| Crystal | Space group | Case | Theory | Remark | Result |
|---|---|---|---|---|---|
| diamond cubic Si | Fd-3m | C on Si's site next to interstitial Cl, net spin 1 μB at charge 0 and 0 μB at charge -1, in a metastable form at charge 0 | HISS + one-dimensional multiphonon theory with HSE06 coupling | it has rearranged away from the named sites; such values missed their lab check badly, and real capture can be far faster | direct multiphonon-emission cross section for conduction-band electron capture at room temperature, q = 0 2.1e-16 cm² |
| bare NiAl(110) | - | ordered monolayer of the thiol C2H6S (R-SH → RS* + ½ H2, R = ethyl), 3.46 molecules per nm², 2 per cell | BEEF-vdW on rev-vdW-DF2 geometries | this kind of calculation missed its lab check; such changes were mostly too negative | coating-induced work function change -1.45 eV |
| V_O–2H complex near the interface of a-HfO2 on a-SiO2 | - | in the amorphous SiO2, 5.5 Å away from interface 1 | hybrid DFT (HSE06) | one site in one model; the passivant doesn't stay bonded at the defect; its depth differs with its charge; not checked against measurements | energy released on binding 2 free H atoms at constant charge +2 7.03 eV; total binding energy with respect to 2 isolated H atoms (positive = stable), Fermi level at the a-HfO2 valence band edge 8.41 eV |
| an α-In2Se3-type monolayer of Ga2SeTe2 (Te-Ga-Se-Ga-Te from the bottom) | - | relaxed from a polar start, fourfold metal below and sixfold above | DFT (PBEsol) | not checked against measurements; another form is lower than the polar one | unit-cell parameter 4.014 Å; distance between the top and bottom atomic planes 6.53 Å; height of the central anion layer above the metals' mean position 0.411 Å; out-of-plane 2D polarization (positive upward) -7.86 pC/m; electrostatic potential step ΔV (upper minus lower vacuum) -0.888 V |
| combined attack of HF and H3O⁺ on an AlCl2(H2O)-OAl(OH)2(H2O) cluster representing Al2O3 with Al–O bond rupture in aqueous medium | - | route starting with metal binding of the new group, in 1 M pre-associated etchant with 3 extra explicit solvent waters | ωB97M-V/SMD//B3LYP-D4 | this method missed its lab check; the change with temperature is unreliable; the metal has fewer neighbors than in many solids, so may react far more easily than its film; the metal may hold too few waters; ωB97M-V's barriers on metals are below measured ones; forms with a further bridge, which can be much lower, were left out | Δ‡G at 80 °C (greatest increase from the reactants or any preceding local minimum) 46.4 kJ/mol; lg(k/s⁻¹) per bond from Eyring theory at 80 °C and c(preassociated etchant) = 1 mol/L 6.0 |
| CH3CHOH on C6H6-precovered Mo(110) (1.7 C6H6/nm²) | - | 1.75 nm² surface supercell | rev-vdW-DF2 | - | d_O–H of the adsorbed species 0.98 Å |
| In2O3:Br (Ia-3, [Br] = 9.5×10²⁰ cm⁻³, 2.08% of O sites) | - | periodically repeated neutral dopants, lattice constants fixed at the undoped r2SCAN values, no SOC | HSE06 on r2SCAN geometries | this method missed its lab check | Burstein–Moss shift of the undoped host at the same electron concentration in the rigid-band approximation 1.213 eV; optical effective mass of the undoped host in the rigid-band approximation at the same electron concentration 0.375 m_e; unscreened plasma frequency ħω_p (rigid-band model of the undoped host, same electron density) 1.87 eV |
| gas-phase protolysis Ni(CH2CHCH2)Cp + PH3 → Ni(CH2CHCH2)(PH2) + CpH | - | - | r2SCAN-D4//ωB97X-D3(BJ) | the same calculation in ωB97M-V missed its lab check on transition metals' reaction enthalpies | Δ_rH(298 K) 136.5 kJ/mol |
| a-InGaZnO (In:Ga:Zn = 3:1:2) | - | O atom (neighbours Zn at 1.97 Å (which has 4 O), Zn at 1.99 Å (4 O), In at 2.14 Å (6 O), In at 2.21 Å (5 O)), sample 5, generated by quenching, no defect introduced, smeared by 1 eV, energy axis anchored to the peak position measured for ZnO | r2SCAN with half a core hole | not checked against measurements; a learned potential made the glass | peak absorption cross section at the oxygen K edge (1st peak out of 2) 1.16 Mb; maximum cross-section σ_max of O K-edge absorption peak 2 of 2 1.01 Mb |
| H-covered AlN(0001)-(2×2) surface with N adatoms | - | reaction H(g) + H* → H2(g) (abstraction by a radical) at a surface N adatom, surface cell area 1.00 nm² | HSE06-D3(BJ)//r2SCAN+rVV10 | not checked against measurements | binding energy before reaction (negative if bound) -0.01 eV; reaction energy ΔE, separated reactants → separated products 0.65 eV; reaction energy excluding product desorption (separated reactants to adsorbed products) 0.58 eV; energy cost of desorbing the gaseous product from the surface 0.07 eV |
| a single Al adatom on bare β-Si3N4(0001) | - | - | rev-vdW-DF2 | the same calculation in r2SCAN+rVV10 missed its lab check on metal adatoms; it lies within the top layers, so is no ordinary adatom; the surface is metastable, as it has a lower form | adatom binding energy relative to the free atom (negative = bound) -4.490 eV |
| MnP-type NiSi (101) twin boundary with Co in place of Si | - | boundary loaded with 1.98 solute atoms per nm² | DFT (r2SCAN) | a lower structure may exist | minimum Co–Ni separation 2.28 Å; minimum Co–Si separation 2.29 Å; Bader partial charge on the Co solute 0.06 e; expansion normal to the boundary relative to the clean boundary 0.03 Å; μ(Co solute) 1.57 μ_B |